LAK + Boltzmann transport with a constant mean free path run on CsCl-type RuTi, crystal structure from r2SCAN (remark: the same calculation in r2SCAN missed its lab check) finished: nH(295 K) from the magnitude of the mean Hall coefficient = 2.54 ×10²² cm⁻³, Hall mobility μH at 295 K per nanometer of mean free path = 1.38 cm²/(V s)
PBEsol + Boltzmann transport with a constant mean free path run on NiSc [No. 221], crystal structure from r2SCAN (remark: the same calculation in r2SCAN missed its lab check) finished: nH(295 K) from the magnitude of the mean Hall coefficient = 12.5 ×10²² cm⁻³, Hall mobility μH at 295 K per nanometer of mean free path = 0.692 cm²/(V s)
HSE06 + Boltzmann transport with a constant mean free path run on Cd₄Pt₂Ba [No. 136], crystal structure from r2SCAN (remark: the same calculation in r2SCAN missed its lab check) finished: nH(295 K) from the magnitude of the mean Hall coefficient = 10.2 ×10²² cm⁻³, Hall mobility μH at 295 K per nanometer of mean free path = 0.346 cm²/(V s)
r2SCAN+SOC + Boltzmann transport with a constant mean free path run on Pb₂Pd₃As [No. 36], r2SCAN-relaxed structure, c < b < a (remark: the same calculation in r2SCAN missed its lab check) finished: nH(295 K) from the magnitude of the mean Hall coefficient = 1.43 ×10²² cm⁻³, Hall mobility μH at 295 K per nanometer of mean free path = 1.71 cm²/(V s)
LAK + Boltzmann transport with a constant mean free path run on Al₄Li₉ [No. 12], r2SCAN-relaxed structure, b < c < a (remark: the same calculation in r2SCAN missed its lab check) finished: nH(295 K) from the magnitude of the mean Hall coefficient = 7.04 ×10²² cm⁻³, Hall mobility μH at 295 K per nanometer of mean free path = 0.411 cm²/(V s)
LAK + Boltzmann transport with a constant mean free path run on BaAu5 [P6/mmm], r2SCAN structure (remark: the same calculation in r2SCAN missed its lab check; so anisotropic that a polycrystal's value can lie far from the mean) finished: nH(295 K) from the magnitude of the mean Hall coefficient = 3.17 ×10²² cm⁻³, Hall mobility μH at 295 K per nanometer of mean free path = 1.42 cm²/(V s)
r2SCAN+SOC + Boltzmann transport with a constant mean free path run on Zr₅SiSb₃ [No. 193], crystal structure from r2SCAN (remark: the same calculation in r2SCAN missed its lab check) finished: nH(295 K) from the magnitude of the mean Hall coefficient = 0.388 ×10²² cm⁻³, Hall mobility μH at 295 K per nanometer of mean free path = 5.43 cm²/(V s)
r2SCAN+SOC + Boltzmann transport with a constant mean free path run on AuMg₃ [No. 185], crystal structure from r2SCAN (remark: the same calculation in r2SCAN missed its lab check; may not be converged) finished: nH(295 K) from the magnitude of the mean Hall coefficient = 3.99 ×10²² cm⁻³, Hall mobility μH at 295 K per nanometer of mean free path = 0.876 cm²/(V s)
r2SCAN + Boltzmann transport with a constant mean free path run on Al₂NiLu [No. 63], r2SCAN-relaxed structure, a < c < b (remark: this method missed its lab check; so anisotropic that a polycrystal's value can lie far from the mean) finished: nH(295 K) from the magnitude of the mean Hall coefficient = 2.24 ×10²² cm⁻³, Hall mobility μH at 295 K per nanometer of mean free path = 1.67 cm²/(V s)
PBEsol + Boltzmann transport with a constant mean free path run on Ti3Ni4 [R-3], r2SCAN structure (remark: the same calculation in r2SCAN missed its lab check) finished: nH(295 K) from the magnitude of the mean Hall coefficient = 2.26 ×10²² cm⁻³, Hall mobility μH at 295 K per nanometer of mean free path = 1.65 cm²/(V s)
PBEsol + Boltzmann transport with a constant mean free path run on Ga₈Ag₃Y₃ [No. 71], r2SCAN-relaxed structure, a < b < c (remark: the same calculation in r2SCAN missed its lab check) finished: nH(295 K) from the magnitude of the mean Hall coefficient = 0.511 ×10²² cm⁻³, Hall mobility μH at 295 K per nanometer of mean free path = 3.75 cm²/(V s)
LAK + Boltzmann transport with a constant mean free path run on cubic Laves phase Pt₂Na, crystal structure from r2SCAN (remark: the same calculation in r2SCAN missed its lab check) finished: nH(295 K) from the magnitude of the mean Hall coefficient = 3.48 ×10²² cm⁻³, Hall mobility μH at 295 K per nanometer of mean free path = 1.37 cm²/(V s)
r2SCAN + Boltzmann transport with a constant mean free path run on V2AlC MAX phase [P63/mmc], r2SCAN structure (remark: this method missed its lab check; so anisotropic that a polycrystal's value can lie far from the mean) finished: nH(295 K) from the magnitude of the mean Hall coefficient = 9.21 ×10²² cm⁻³, Hall mobility μH at 295 K per nanometer of mean free path = 0.585 cm²/(V s)
HSE06 + Boltzmann transport with a constant mean free path run on Na2Tl [C2221], r2SCAN structure, axes a < c < b (remark: the same calculation in r2SCAN missed its lab check; its Fermi surface is small, so slight doping could change this greatly) finished: nH(295 K) from the magnitude of the mean Hall coefficient = 0.0748 ×10²² cm⁻³, Hall mobility μH at 295 K per nanometer of mean free path = 4.83 cm²/(V s)
PBEsol + Boltzmann transport with a constant mean free path run on In₃Pd₂ [No. 164], crystal structure from r2SCAN (remark: the same calculation in r2SCAN missed its lab check) finished: nH(295 K) from the magnitude of the mean Hall coefficient = 2.58 ×10²² cm⁻³, Hall mobility μH at 295 K per nanometer of mean free path = 1.64 cm²/(V s)
HSE06 + Boltzmann transport with a constant mean free path run on PbBa [No. 63], DFT-r2SCAN optimised structure, c0 < a0 < b0 (remark: the same calculation in r2SCAN missed its lab check; so anisotropic that a polycrystal's value can lie far from the mean) finished: nH(295 K) from the magnitude of the mean Hall coefficient = 0.252 ×10²² cm⁻³, Hall mobility μH at 295 K per nanometer of mean free path = 3.98 cm²/(V s)
HSE06 + Boltzmann transport with a constant mean free path run on Pb₃RuLa₅ [No. 193], crystal structure from r2SCAN (remark: the same calculation in r2SCAN missed its lab check; the mean Hall coefficient's sign depends on the scattering that is assumed; so anisotropic that a polycrystal's value can lie far from the mean) finished: nH(295 K) from the magnitude of the mean Hall coefficient = 2.72 ×10²² cm⁻³, Hall mobility μH at 295 K per nanometer of mean free path = 0.613 cm²/(V s)
PBEsol + Boltzmann transport with a constant mean free path run on CoTe₂ [No. 164], crystal structure from r2SCAN (remark: the same calculation in r2SCAN missed its lab check; without dispersion, so weakly bound layers or chains may lie too far apart; so anisotropic that a polycrystal's value can lie far from the mean) finished: nH(295 K) from the magnitude of the mean Hall coefficient = 2.15 ×10²² cm⁻³, Hall mobility μH at 295 K per nanometer of mean free path = 1.88 cm²/(V s)
PBEsol + Boltzmann transport with a constant mean free path run on SnHgSr [No. 186], crystal structure from r2SCAN (remark: the same calculation in r2SCAN missed its lab check) finished: nH(295 K) from the magnitude of the mean Hall coefficient = 0.124 ×10²² cm⁻³, Hall mobility μH at 295 K per nanometer of mean free path = 7.06 cm²/(V s)
r2SCAN + Boltzmann transport with a constant mean free path run on rubidium-intercalated graphite (RbC₈), r2SCAN-relaxed structure, a < b < c (remark: this method missed its lab check; so anisotropic that a polycrystal's value can lie far from the mean) finished: nH(295 K) from the magnitude of the mean Hall coefficient = 1.65 ×10²² cm⁻³, Hall mobility μH at 295 K per nanometer of mean free path = 1.73 cm²/(V s)
r2SCAN + Boltzmann transport with a constant mean free path run on GaPd [No. 198], crystal structure from r2SCAN (remark: this method missed its lab check) finished: nH(295 K) from the magnitude of the mean Hall coefficient = 1.04 ×10²² cm⁻³, Hall mobility μH at 295 K per nanometer of mean free path = 3.74 cm²/(V s)
r2SCAN+SOC + Boltzmann transport with a constant mean free path run on Pd₃Lu [No. 221], crystal structure from r2SCAN (remark: the same calculation in r2SCAN missed its lab check) finished: nH(295 K) from the magnitude of the mean Hall coefficient = 2.20 ×10²² cm⁻³, Hall mobility μH at 295 K per nanometer of mean free path = 2.10 cm²/(V s)
r2SCAN+SOC + Boltzmann transport with a constant mean free path run on Ga₂RhLi [No. 225], crystal structure from r2SCAN (remark: the same calculation in r2SCAN missed its lab check) finished: nH(295 K) from the magnitude of the mean Hall coefficient = 10.8 ×10²² cm⁻³, Hall mobility μH at 295 K per nanometer of mean free path = 0.697 cm²/(V s)
r2SCAN + Boltzmann transport with a constant mean free path run on La4Rh3 [I-43d], r2SCAN structure (remark: this method missed its lab check; the bands' parts of the mean Hall coefficient nearly cancel, so unequal scattering could change even its sign) finished: nH(295 K) from the magnitude of the mean Hall coefficient = 4.03 ×10²² cm⁻³, Hall mobility μH at 295 K per nanometer of mean free path = 0.615 cm²/(V s)
r2SCAN + Boltzmann transport with a constant mean free path run on BeTa₂ [No. 140], crystal structure from r2SCAN (remark: this method missed its lab check) finished: nH(295 K) from the magnitude of the mean Hall coefficient = 2.19 ×10²² cm⁻³, Hall mobility μH at 295 K per nanometer of mean free path = 2.41 cm²/(V s)
LAK + Boltzmann transport with a constant mean free path run on Pd₂SrAs₂ [No. 139], crystal structure from r2SCAN (remark: the same calculation in r2SCAN missed its lab check) finished: nH(295 K) from the magnitude of the mean Hall coefficient = 20.4 ×10²² cm⁻³, Hall mobility μH at 295 K per nanometer of mean free path = 0.206 cm²/(V s)
HSE06 + Boltzmann transport with a constant mean free path run on ZrGe2 [Cmcm], r2SCAN structure, axes c < a < b (remark: the same calculation in r2SCAN missed its lab check; so anisotropic that a polycrystal's value can lie far from the mean) finished: nH(295 K) from the magnitude of the mean Hall coefficient = 0.266 ×10²² cm⁻³, Hall mobility μH at 295 K per nanometer of mean free path = 9.26 cm²/(V s)
r2SCAN + Boltzmann transport with a constant mean free path run on YNi2B2C [I4/mmm], r2SCAN structure (remark: this method missed its lab check) finished: nH(295 K) from the magnitude of the mean Hall coefficient = 2.51 ×10²² cm⁻³, Hall mobility μH at 295 K per nanometer of mean free path = 2.52 cm²/(V s)
r2SCAN+SOC + Boltzmann transport with a constant mean free path run on Ni₄YSi [No. 65], DFT-r2SCAN optimised structure, c0 < a0 < b0 (remark: the same calculation in r2SCAN missed its lab check) finished: nH(295 K) from the magnitude of the mean Hall coefficient = 28.8 ×10²² cm⁻³, Hall mobility μH at 295 K per nanometer of mean free path = 0.193 cm²/(V s)
r2SCAN + Boltzmann transport with a constant mean free path run on TlPd₅As [No. 123], crystal structure from r2SCAN (remark: this method missed its lab check; the bands' parts of the mean Hall coefficient nearly cancel, so unequal scattering could change even its sign) finished: nH(295 K) from the magnitude of the mean Hall coefficient = 4.19 ×10²² cm⁻³, Hall mobility μH at 295 K per nanometer of mean free path = 0.440 cm²/(V s)
r2SCAN+SOC + Boltzmann transport with a constant mean free path run on NiLaSi₂ [No. 63], DFT-r2SCAN optimised structure, c0 < a0 < b0 (remark: the same calculation in r2SCAN missed its lab check; so anisotropic that a polycrystal's value can lie far from the mean) finished: nH(295 K) from the magnitude of the mean Hall coefficient = 3.27 ×10²² cm⁻³, Hall mobility μH at 295 K per nanometer of mean free path = 1.24 cm²/(V s)
PBEsol + Boltzmann transport with a constant mean free path run on Cu₂CaSr₂TlO₇ [No. 123], crystal structure from r2SCAN (remark: the same calculation in r2SCAN missed its lab check; so anisotropic that a polycrystal's value can lie far from the mean) finished: nH(295 K) from the magnitude of the mean Hall coefficient = 1.01 ×10²² cm⁻³, Hall mobility μH at 295 K per nanometer of mean free path = 1.67 cm²/(V s)